With HSE06, we obtain for Co2P2O7 (cobalt(II) pyrophosphate) (space group P-1) a maximum absolute local magnetic moment on Co (atomic-sphere integration) of 2.64 Bohr magnetons.
With r²SCAN+U, we obtain for MnF2 (manganese difluoride) (space group P4_2/nmc) a valence-band separation E_v1 − E_v2 within the VBM spin channel of 0.16 eV.
Calculations on intermetallic LaCu3Al2 (space group Cmmm) with r2SCAN yield a per-atom electron population of the occupied Al(3p) states of 2.5 and an aluminum 3p band centre (filled states only, Fermi level at zero) of -3.05 eV.
With r2SCAN, we obtain for the europium ruthenium cadmium hydride EuRuCdH6 (space group F-43m) a calculated E_gap of 0.3 eV.